wurtzite AlN (P63mc), O_N–Hf_Al pair, lowest-energy structure taken separately for each charge by DD-r2SCAN (remark: not checked against measurements) -> lowest principal value of the defect elastic dipole, q = +1, Fermi energy at the valence-band maximum (expansion positive) 7.9 eV, elastic dipole tensor, middle principal component, q = +1, E_F at VBM, positive if the defect expands the lattice 10.0 eV, maximum eigenvalue of the elastic dipole tensor P_ij for q = +1 and E_F = E_VBM (positive = expansive) 15.7 eV
4H-SiC (P63mc), interstitial Ni, in its lowest form at each charge by DFT (r2SCAN) (remark: not checked against measurements) -> lowest principal value of the defect elastic dipole, q = +2, Fermi energy at the valence-band maximum (expansion positive) 3.0 eV, elastic dipole tensor, middle principal component, q = +2, E_F at VBM, positive if the defect expands the lattice 15.2 eV, maximum eigenvalue of the elastic dipole tensor P_ij for q = +2 and E_F = E_VBM (positive = expansive) 15.2 eV